Σ67 (337)[1-10] symmetric tilt grain boundary in diamond-cubic Ge | r²SCAN (remark: from thin grains and few k-points, so it can be tenths of an eV off; a lower structure may exist; may depend on the cell's size) | highest occupied level relative to the bulk valence band maximum: -0.27 eV | lowest empty level relative to the bulk conduction band minimum: -0.09 eV
hydroxylated m-ZrO2(-111), bridging OH coverage 4.5 nm⁻², bis(ethylcyclopentadienyl)ruthenium adsorbed on a full inhibitor layer of butanal (bound by butanal + H* → C4H9O*; 3.0 per nm²), cell footprint 1.33 nm² | transition-state theory on HSE06-D3(BJ)//r2SCAN+rVV10 (remark: not checked against measurements; with estimated vibrations) | Arrhenius activation energy of molecular desorption (250 °C): 0.64 eV | log10 of the rate constant of molecular desorption in s⁻¹ (150 °C): 10.6 | log10 of the rate constant of molecular desorption in s⁻¹ (250 °C): 12.1 | log10 of the rate constant of molecular desorption in s⁻¹ (350 °C): 13.0
amorphous In-Ga oxide (In:Ga = 2:1), O atom (neighbours Ga at 1.81 Å (which has 3 O), Ga at 2.08 Å (5 O), In at 2.28 Å (6 O), In at 2.62 Å (6 O); 2.88 Å from the defect) at an O vacancy (charge +1; the missing O was bonded to 2 In and 1 Ga; nearest metals Ga at 1.8 Å, In at 2.2 Å, In at 2.6 Å, In at 3.2 Å and In at 3.4 Å) | r²SCAN (remark: a learned potential made the glass; it may ionize in a larger cell; this form is never the stable one in HSE06) | net s spin on the atom (in its PAW sphere): 0.004 electrons | net p spin on the atom (in its PAW sphere): 0.051 electrons
the reaction Al(CH3CH(CH2)CH3)2(CH2CHCH2)* → Al(CH3CH(CH2)CH3)(CH2CHCH2)* + CH3CH(CH2)CH3* on Al/Ni-terminated NiAl(110) | r2SCAN+rVV10//rev-vdW-DF2 (remark: this method puts whole depositions too far uphill) | reaction energy (each species adsorbed separately): 0.02 eV
decomposition of *I2 to 2 *I over tetragonal MoSi2(112) with silicon termination | rev-vdW-DF2 (remark: not checked against measurements) | reaction energy (each species adsorbed separately): -1.93 eV
the gas-phase ion-pair formation e⁻ + GaF3(CO) → GaF3⁻ + CO⁺ + e⁻ | ωB97M-V//ωB97X-D3(BJ) (remark: not checked against measurements) | thermochemical threshold energy at 0 K: 12.84 eV
lone rhodium adatom at a close-packed Rh(100) step | transition-state theory on r2SCAN+rVV10 with PBEsol's prefactor (remark: this method missed its lab check on barriers; the program warned about an electronic state; the slab's magnetism may be an artefact; the prefactor is assumed, and may be tenfold off) | rate per path of descending the step by exchange (25 °C): 1e-05 s⁻¹ | rate per path of descending the step by exchange (100 °C): 0.033 s⁻¹ | rate per path of descending the step by exchange (250 °C): 320 s⁻¹ | rate per path of descending the step by exchange (400 °C): 52000 s⁻¹
amorphous indium gallium zinc oxide with an atomic ratio of In:Ga:Zn = 1:1:2, O atom (neighbours Ga at 1.81 Å (which has 3 O), Zn at 1.99 Å (4 O), Zn at 2.11 Å (4 O), In at 2.30 Å (6 O); 3.06 Å from the defect) at an O vacancy (charge +1; the missing O was bonded to 1 In and 2 Ga; nearest metals Ga at 1.8 Å, Ga at 1.8 Å, In at 2.3 Å, Zn at 3.1 Å and Ga at 3.4 Å) | r²SCAN (remark: not checked against measurements; a learned potential made the glass; this form is never the stable one in HSE06) | isotropic ¹⁷O hyperfine coupling: -24.7 MHz | principal ¹⁷O hyperfine value (smallest in size): -15.4 MHz | principal ¹⁷O hyperfine value (middle in size): -15.6 MHz | principal ¹⁷O hyperfine value (largest in size): -43.1 MHz
neutral Ne atom interacting with a neutral Ni atom in vacuum, lowest state found, E(AB) − E(A) − E(B) | scalar-relativistic PBE0 (remark: not checked against measurements) | interaction energy (0.15 Å apart): 9540.1 eV | interaction energy (0.2 Å apart): 5415.9 eV | interaction energy (0.25 Å apart): 3401.5 eV | interaction energy (0.3 Å apart): 2299.0 eV | interaction energy (0.35 Å apart): 1552.3 eV | interaction energy (0.4 Å apart): 1061.9 eV
Al2O3-covered, cation-terminated In0.5Ga0.5As(001), O atom (bonded to 3 Al at 1.73 to 1.82 Å; 4.6 Å from the defect's centre; 4.2 Å into the amorphous Al2O3 from the interface) at an O vacancy (charge 0; 3.3 Å into the amorphous Al2O3 from the interface) in a stack | HSE06 ΔSCF (remark: atoms' shifts narrowly missed their lab check; one small model of the interface; the alloy is an ordered stand-in) | core-level O 1s binding-energy shift (relative to the same atom without the defect): -0.08 eV
gaseous InEtCl, name: chloro(ethyl)indium | binary-encounter-Bethe (BEB) theory on Hartree-Fock orbitals with an ωB97M-V threshold (remark: not checked against measurements) | peak total electron-impact ionization cross section: 13.0 Å² | electron energy at the peak of the ionization cross section: 71 eV
gas-phase reaction SiCl3(CH2CH2CH3) + Si(CH3)(OSiH3)3 → SiCl2(CH3)(CH2CH2CH3) + SiCl(OSiH3)3, second reactant: a molecular model of a methyl; surface modeled: a low-k organosilicate | PBE0-D3(BJ)//ωB97X-D3(BJ) (remark: not checked against measurements) | reaction enthalpy at 298 K: -5.1 kJ/mol
amorphous In-Zn oxide (In:Zn = 1:2), In atom (bonded to 5 O at 2.08 to 2.24 Å), defect-free, quenched sample 2 | HSE06 on r2SCAN geometries (remark: such values missed their lab check, which had only other elements; a learned potential made the glass) | quadrupole coupling C_Q of ¹¹⁵In: 199 MHz
H interstitial at Si3N4/polar Al0.25Ga0.75N interfaces, Si3N4 side of interface 2 between N-polar Al0.25Ga0.75N(000-1) and amorphous Si3N4, depth 5.4 Å, coordinated by 1 N in the +1 charge state and 1 Si in the -1 state | HSE (remark: one site in one model; a metastable level; includes a wider rearrangement of the stack; not converged with the cell's size; this method missed its lab check) | vertical level above valence band of Al0.25Ga0.75N (charge 0 to -1): 3.28 eV | relaxation energy after the vertical transition (charge 0 to -1): 1.10 eV | vertical level above valence band of Al0.25Ga0.75N (charge -1 to 0): 1.32 eV | relaxation energy after the vertical transition (charge -1 to 0): 0.87 eV | mass-weighted displacement ΔQ between the charge states (0/-1): 2.0 amu^½ Å
dissociative electron attachment to gas-phase Te(SiH3)Cl yielding Cl⁻ and Te(SiH3) | B2GP-PLYP-D3(BJ)//ωB97X-D3(BJ) (remark: not checked against measurements) | thermochemical threshold energy at 0 K: -1.06 eV
amorphous indium gallium zinc oxide with an atomic ratio of In:Ga:Zn = 1:3:2, Zn atom (bonded to 4 O; 2.49 Å from the defect) at interstitial H (charge +1; as a hydroxyl; nearest metals Zn at 2.2 Å, Zn at 2.4 Å, Ga at 2.4 Å, Zn at 2.5 Å and Zn at 2.5 Å) | HSE06 on r2SCAN geometries (remark: such values missed their lab check; a learned potential made the glass) | quadrupole coupling C_Q of ⁶⁷Zn: 26.4 MHz
m-HfO2 (P21/c) with Zr on 25% of cation sites, layered dopant ordering in contiguous cation planes normal to the polar-phase c axis, Hf24Zr8O64 periodic cell, no epitaxial constraint, relaxed lattice | GGA-PBEsol | shortest edge of the pseudocubic cell: 5.106 Å | middle edge of the pseudocubic cell: 5.183 Å | longest edge of the pseudocubic cell: 5.280 Å
the gas-phase reaction [Zr(NH2)4]2 → 2 Zr(NH2)4 | PBE0-D3(BJ) (remark: not checked against measurements) | dissociation enthalpy at 298 K: 146.9 kJ/mol | reaction entropy at 298 K and 1 bar: 218 J/(mol K)
β-Si3N4 [P63/m], interstitial Si, charge -3, spin 1/2, about C3h symmetry, nucleus: Si with 4 N at 1.81 to 1.94 Å and 1 Si at 2.34 Å, 2.34 Å from the atom with the most spin, mean of 3 alike | r2SCAN on HSE06 geometries | net spin on the atom (in its Voronoi cell): -0.007 electrons
reaction 1/2 [NiCl2]2(g) + 5/6 Si3H8(g) → NiSi2(s) + 1/2 SiCl4(g) + 10/3 H2(g) | optB88-vdW//rev-vdW-DF2 (remark: this method missed its lab check, putting depositions too far uphill) | electronic reaction energy: -3.65 eV | reaction free energy with each gas at 1 bar (200 °C): -4.65 eV | reaction free energy with each gas at 1 bar (300 °C): -4.82 eV | reaction free energy with each gas at 1 bar (400 °C): -5.01 eV
0.5 ML O(3-fold hollow)/Mo(110)-(2×1), C atom (in C3H9Si; bonded to 3 H and Si; one of 3 alike) of the adsorbed product of the step SiMe3(NMe2) → SiMe3* + NMe2*, 0.89 nm⁻² coverage | r2SCAN on r2SCAN+rVV10 geometries (remark: the product may have lower forms; the hole is probably overscreened in this small cell) | Bader charge of C (with the core hole, counting its charge): -1.42 e | adsorbate's gain of Bader electrons with the core hole (which overstates the charge transfer): 0.31
RbAg5Se3 [P4/nbm, #125], r2SCAN-optimized geometry | HSE06 + Boltzmann transport with a constant mean free path (remark: the same calculation in r2SCAN missed its lab check; its Fermi surface is small, so slight doping could change this greatly; a component's sign depends on the scattering that is assumed; so anisotropic that a polycrystal's value can lie far from the mean) | ordinary weak-field Hall coefficient at 295 K (negative if electron-like) (field along a): -4870 ×10⁻¹⁰ m³/C | ordinary weak-field Hall coefficient at 295 K (negative if electron-like) (field along c): -2340 ×10⁻¹⁰ m³/C | ordinary weak-field Hall coefficient at 295 K (negative if electron-like) (averaged over directions): -4020 ×10⁻¹⁰ m³/C
one Ta atom on defect-free freestanding single-layer GaS, initial adsorption site, periodic layer of 64 atoms per supercell | r2SCAN+rVV10 | highest filled level relative to the vacuum (on the atom's side): -5.04 eV | lowest empty level relative to the vacuum (on the atom's side): -4.09 eV
aqueous cleavage of the Si-B bond of Si(OH)3-BH3⁻ (a cluster model of boron-doped silicon) by OH⁻, 3 extra explicit H2O, [etchant] = 1 M, dissociative mechanism | LC-ωPBE-D3(BJ)/SMD//B3LYP-D4 (remark: this method missed its lab check; continuum solvation is poor at so high a charge) | Gibbs energy of the reactant complex relative to the separated reactants (25 °C): 16.5 kJ/mol | Gibbs energy of the first transition state relative to the separated reactants (Si-B breaks and 2 H transfers, 25 °C): 138.6 kJ/mol | Gibbs energy of the intermediate relative to the separated reactants (with the bond broken and nothing in its place, 25 °C): 42.6 kJ/mol | Gibbs energy of the second transition state relative to the separated reactants (Si-O forms, 25 °C): 74.9 kJ/mol | Gibbs energy of the product complex relative to the separated reactants (25 °C): -91.5 kJ/mol